## Sc2Al [P63/mmc], +0.5% biaxial strain in the (10-10) plane
DFT (PBEsol) results
density of states within about 0.2 eV of the Fermi energy: 1.318 states/eV per atom
E_strain: 0.447 meV per atom
avg. in-plane stress (+ = tension): 0.713 GPa

## Cu1 In5 [P4/mmm], biaxially strained by -3% in the (100) plane
DFT-LDA results
density of states within about 0.2 eV of the Fermi energy: 0.414 states/eV per atom
E_strain: 6.823 meV per atom
avg. in-plane stress (+ = tension): -1.849 GPa

## Pd1 Sr3 [P6₃22]
DFT (PBEsol) results
remark: doubtful: the average over energy may be far from the value at the Fermi level itself, and can even change the other way
density of states within about 0.2 eV of the Fermi energy: 0.504 states/eV per atom

## CaCu5-type YCo₅, uniaxial strain ε = -1% along [112̄0]
AM05 results
density of states within about 0.2 eV of the Fermi energy: 1.588 states/eV per atom
near-E_F spin polarization: -73.63 %
maximum site-projected spin moment: 1.418 μ_B
measured: unstrained YCo5 (CaCu5 type, P6/mmm): ordered moment 1.74 μB (for Co, neutron diffraction)

## Ge2 Te1 [Cmcm]
DFT-LDA results
density of states within about 0.2 eV of the Fermi energy: 0.150 states/eV per atom

## InBi [P4/nmm], +2% uniaxial strain along [110], other dimensions held
DFT (PBEsol) results
remark: doubtful: it relaxed to a cell whose proportions differ from the given one's by over 8%
density of states within about 0.2 eV of the Fermi energy: 0.289 states/eV per atom
average electron speed at the Fermi level: 6.464 10⁵ m/s
E_strain: 2.269 meV per atom
uniaxial stress (tension positive): 1.407 GPa

## As1 Se2 [P3̄m1]
HSE06 hybrid DFT results
density of states within about 0.2 eV of the Fermi energy: 0.517 states/eV per atom

## Ge1 Ni7 [Fm3̄m]
DFT (PBEsol) results
density of states within about 0.2 eV of the Fermi energy: 1.295 states/eV per atom
near-E_F spin polarization: -64.94 %
maximum site-projected spin moment: 0.610 μ_B

## Au1 Ni2 Pt2 Sc1 [Imm2], biaxially strained by +0.8% in the (001) plane
DFT (PBEsol) results
density of states within about 0.2 eV of the Fermi energy: 0.834 states/eV per atom
E_strain: 1.641 meV per atom
avg. in-plane stress (+ = tension): 2.259 GPa

## Co2 Ni1 Ru1 [Cm], at 8 GPa
DFT (PBEsol) results
density of states within about 0.2 eV of the Fermi energy: 1.457 states/eV per atom
average electron speed at the Fermi level: 2.436 10⁵ m/s
near-E_F spin polarization: -7.10 %
maximum site-projected spin moment: 1.103 μ_B

## HfIr5In4 [P4/mmm]
OFR2 results
density of states within about 0.2 eV of the Fermi energy: 0.294 states/eV per atom

## Co2 Ge4 Nb3 [C2/m]
DFT (PBEsol) results
density of states within about 0.2 eV of the Fermi energy: 0.661 states/eV per atom
near-E_F spin polarization: -5.65 %
maximum site-projected spin moment: 0.387 μ_B